Conduction-band electrons in Cd2 Hg2 Mg1 Se5 (I$\bar{4}$m2) was studied in r²SCAN with spin–orbit coupling (remark: The undoped crystal's own electrons and holes change the coefficient by 10 μV/K or more up to 10¹⁸ per cm³ at 900 K, and the second set's often at heavier doping and lower temperature too. Those values hang on the gap, and on giving electrons and holes the same relaxation time. r2SCAN usually makes a gap too narrow. HSE06 gives these bands a gap of 0.86 eV), where its absolute Seebeck coefficient S(T = 600 K) at doping level N = 1e+18 cm⁻³ equals -266 uV/K and its absolute Seebeck coefficient S(T = 600 K) at doping level N = 1e+19 cm⁻³ equals -114 uV/K.